Computed values

reaction CH3NC(CH2)NCH2* → CH3NC(CH2)N* + CH2* on Al/Cu-terminated η2-CuAl(001) (axes b < c < a) by r2SCAN+rVV10//rev-vdW-DF2 (remark: the same calculation in rev-vdW-DF2 missed its lab check) => reaction barrier measured from the adsorbed reactant 1.52 eV